Calculated properties

DFT-r2SCAN predicts that CrMnSi2 (P21) has a heat of formation of -0.3 eV/atom.